compound  case  theory  remark  result
gaseous WHF4  name: tetrafluorohydridotungsten  ωB97X-D3(BJ)  -  Hirshfeld charge on W 0.82 e; Hirshfeld charge on H -0.04 e; minimum Hirshfeld charge on a single F atom -0.24 e; most positive fluorine Hirshfeld atomic charge -0.15 e; net Hirshfeld spin population at the W site 0.80; net Hirshfeld spin population at the H site 0.01
amorphous InGaZnO_x (In/Ga/Zn molar ratio 5/1/3)  In atom (bonded to 6 O; 2.68 Å from the defect) at interstitial H (charge +1; as a hydroxyl; nearest metals In at 2.5 Å, In at 2.6 Å, In at 2.7 Å, In at 2.7 Å and In at 3.0 Å)  HSE06 on r2SCAN geometries  such values missed their lab check, which had only other elements; a learned potential made the glass  ¹¹⁵In quadrupolar coupling constant C_Q -90 MHz